InGaV2O6 (space group P-1) was studied in r2SCAN+U, where its highest magnetic moment on any atom equals 1.58 μ_B, its spontaneous magnetization equals 0.00 T and its energy by which FM order is favored over the best competing order equals -24 meV per magnetic atom.
Within r2SCAN, trigonal ZnPtO2 (space group P3m1) (remark: the magnetic order is undecided) is found to have a highest magnetic moment on any atom of 0.30 μ_B, a spontaneous magnetization of 0.01 T, a magnitude of the spin polarisation P at the Fermi energy of 18 % and an energy by which FM order is favored over the best competing order of 0.0 meV per magnetic atom.
tetragonal GaV2O4 (space group I41/amd) was studied in r2SCAN+U, where its highest magnetic moment on any atom equals 1.84 μ_B, its spontaneous magnetization equals 0.00 T and its energy by which FM order is favored over the best competing order equals -155 meV per magnetic atom.
ZrMn2Fe6 (space group I41/amd) was studied in r2SCAN, where its highest magnetic moment on any atom equals 3.69 μ_B, its spontaneous magnetization equals 1.96 T, its magnitude of the spin polarisation P at the Fermi energy equals 45 % and its energy by which FM order is favored over the best competing order equals 23 meV per magnetic atom.
Within r2SCAN, La2ZnIn (space group Fm-3m) (remark: the magnetic order is undecided) is found to have a highest magnetic moment on any atom of 0.15 μ_B, a spontaneous magnetization of 0.07 T, a magnitude of the spin polarisation P at the Fermi energy of 8 % and an energy by which FM order is favored over the best competing order of 1 meV per magnetic atom.
FeInTeO6 (space group P-421m) was studied in r2SCAN, where its highest magnetic moment on any atom equals 3.92 μ_B, its spontaneous magnetization equals 0.00 T and its energy by which FM order is favored over the best competing order equals -96 meV per magnetic atom.
rhombohedral Y5C (space group R-3m) was studied in r2SCAN (remark: the magnetic order is undecided), where its highest magnetic moment on any atom equals 0.42 μ_B, its spontaneous magnetization equals 0.11 T, its magnitude of the spin polarisation P at the Fermi energy equals 12 % and its energy by which FM order is favored over the best competing order equals -2 meV per magnetic atom.
trigonal MnGeO3(TeO3) (space group P3) was studied in r2SCAN+U+rVV10, where its highest magnetic moment on any atom equals 2.52 μ_B, its spontaneous magnetization equals 0.00 T and its energy by which FM order is favored over the best competing order equals -9 meV per magnetic atom.
triclinic Li2CoP4O12 (space group P-1) was studied in HSE06, where its highest magnetic moment on any atom equals 2.66 μ_B, its spontaneous magnetization equals 0.00 T and its energy by which FM order is favored over the best competing order equals -1 meV per magnetic atom.
Within r2SCAN+rVV10, orthorhombic HfRuTaO7 (space group Immm) is found to have a highest magnetic moment on any atom of 1.18 μ_B, a spontaneous magnetization of 0.09 T, a magnitude of the spin polarisation P at the Fermi energy of 100 % and an energy by which FM order is favored over the best competing order of 15 meV per magnetic atom.
ZnNiPtO4 (space group Imma) was studied in r2SCAN+U, where its highest magnetic moment on any atom equals 1.69 μ_B, its spontaneous magnetization equals 0.00 T and its energy by which FM order is favored over the best competing order equals -4 meV per magnetic atom.
rhombohedral MgMnTa2Se6 (space group R3) was studied in r2SCAN+rVV10, where its highest magnetic moment on any atom equals 4.24 μ_B, its spontaneous magnetization equals 0.00 T and its energy by which FM order is favored over the best competing order equals -20 meV per magnetic atom.
tetragonal Mn7CrO8 (space group P42/mmc) was studied in r2SCAN+U, where its highest magnetic moment on any atom equals 3.98 μ_B, its spontaneous magnetization equals 0.00 T and its energy by which FM order is favored over the best competing order equals -196 meV per magnetic atom.
cubic TiVN2 (space group Fd-3m) was studied in r2SCAN, where its highest magnetic moment on any atom equals 1.40 μ_B, its spontaneous magnetization equals 0.00 T, its magnitude of the spin polarisation P at the Fermi energy equals 0.00 % and its energy by which FM order is favored over the best competing order equals -157 meV per magnetic atom.
Within r2SCAN+rVV10, orthorhombic Mn2CrSbS6 (space group I212121) (remark: the magnetic order is undecided) is found to have a highest magnetic moment on any atom of 4.03 μ_B, a spontaneous magnetization of 0.17 T, a magnitude of the spin polarisation P at the Fermi energy of 100 % and an energy by which FM order is favored over the best competing order of -3 meV per magnetic atom.
Within r2SCAN+U+rVV10, triclinic CoSnWO6 (space group P-1) is found to have a highest magnetic moment on any atom of 2.61 μ_B, a spontaneous magnetization of 0.00 T and an energy by which FM order is favored over the best competing order of -3.8 meV per magnetic atom.
Within r2SCAN+rVV10, rhombohedral CoNi2Zn2P2S2 (space group R-3m) (remark: the magnetic order is undecided) is found to have a highest magnetic moment on any atom of 1.05 μ_B, a spontaneous magnetization of 0.12 T, a magnitude of the spin polarisation P at the Fermi energy of 4 % and an energy by which FM order is favored over the best competing order of 0.0 meV per magnetic atom.
orthorhombic Ni2WO4(O2) (space group Pbcn) was studied in r2SCAN+U, where its highest magnetic moment on any atom equals 1.69 μ_B, its spontaneous magnetization equals 0.00 T and its energy by which FM order is favored over the best competing order equals -10 meV per magnetic atom.
triclinic MoCoPt2 (space group P-1) was studied in r2SCAN (remark: the magnetic order is undecided), where its highest magnetic moment on any atom equals 2.02 μ_B, its spontaneous magnetization equals 0.37 T, its magnitude of the spin polarisation P at the Fermi energy equals 15 % and its energy by which FM order is favored over the best competing order equals 0.0 meV per magnetic atom.
Within r2SCAN, triclinic Na2SnOsO6 (space group P-1) is found to have a highest magnetic moment on any atom of 0.41 μ_B and a spontaneous magnetization of 0.00 T.
CoPd9Tl2As2 (space group Cmm2) was studied in PBEsol (remark: the magnetic order is undecided), where its highest magnetic moment on any atom equals 0.54 μ_B, its spontaneous magnetization equals 0.02 T, its magnitude of the spin polarisation P at the Fermi energy equals 48 % and its energy by which FM order is favored over the best competing order equals 1 meV per magnetic atom.
Within r2SCAN, monoclinic Sr4CoFeN4 (space group P21/m) (remark: the magnetic order is undecided) is found to have a highest magnetic moment on any atom of 1.71 μ_B, a spontaneous magnetization of 0.04 T and a magnitude of the spin polarisation P at the Fermi energy of 48 %.
rhombohedral GeTa2Te6 (space group R-3m) was studied in r2SCAN+rVV10, where its highest magnetic moment on any atom equals 0.47 μ_B, its spontaneous magnetization equals 0.00 T, its magnitude of the spin polarisation P at the Fermi energy equals 0.00 % and its energy by which FM order is favored over the best competing order equals -10 meV per magnetic atom.
Within r2SCAN+rVV10, monoclinic CuMnOSe (space group P21/m) (remark: the magnetic order is undecided) is found to have a highest magnetic moment on any atom of 3.85 μ_B, a spontaneous magnetization of 0.39 T, a magnitude of the spin polarisation P at the Fermi energy of 40 % and an energy by which FM order is favored over the best competing order of -9 meV per magnetic atom.
Within r2SCAN, cubic Mn2CuIn (space group F-43m) is found to have a highest magnetic moment on any atom of 3.96 μ_B, a spontaneous magnetization of 0.04 T, a magnitude of the spin polarisation P at the Fermi energy of 6 % and an energy by which FM order is favored over the best competing order of -286 meV per magnetic atom.
rhombohedral CuFeHf2O6 (space group R3) was studied in r2SCAN+U (remark: the magnetic order is undecided), where its highest magnetic moment on any atom equals 3.90 μ_B, its spontaneous magnetization equals 0.50 T and its energy by which FM order is favored over the best competing order equals 0.0 meV per magnetic atom.
Within r2SCAN, trigonal Nb4V3Mn11 (space group P-3m1) is found to have a highest magnetic moment on any atom of 2.97 μ_B, a spontaneous magnetization of 0.20 T and a magnitude of the spin polarisation P at the Fermi energy of 6 %.
Within r2SCAN, tetragonal CrNi2Ga2 (space group P4/nmm) is found to have a highest magnetic moment on any atom of 2.80 μ_B, a spontaneous magnetization of 0.00 T, a magnitude of the spin polarisation P at the Fermi energy of 0.00 % and an energy by which FM order is favored over the best competing order of -287 meV per magnetic atom.
rhombohedral Ni3SiO5 (space group R-3m) was studied in r2SCAN+U, where its highest magnetic moment on any atom equals 1.80 μ_B, its spontaneous magnetization equals 0.00 T and its energy by which FM order is favored over the best competing order equals -37 meV per magnetic atom.
Experimentally, BiMnO3 (monoclinic perovskite, C2) has an ordered moment of 3.2 μB (for Mn, 20 K, neutron powder diffraction). Experimentally, BiMnO3 (monoclinic perovskite, C2/c) has a saturation moment per atom of 0.72 μB. monoclinic bismuth manganese trioxide (space group Pc) was studied in r2SCAN+U, where its highest magnetic moment on any atom equals 3.87 μ_B, its spontaneous magnetization equals 0.75 T, its magnitude of the spin polarisation P at the Fermi energy equals 100 % and its energy by which FM order is favored over the best competing order equals 75 meV per magnetic atom.
Within r2SCAN+U, monoclinic Li11Cr3Ti4O18 (space group C2/m) is found to have a highest magnetic moment on any atom of 2.42 μ_B, a spontaneous magnetization of 0.00 T and an energy by which FM order is favored over the best competing order of -40 meV per magnetic atom.
trigonal Tl3Mg2OsO9 (space group P-3c1) was studied in HSE06 (remark: the magnetic order is undecided), where its highest magnetic moment on any atom equals 1.40 μ_B and its spontaneous magnetization equals 0.00 T.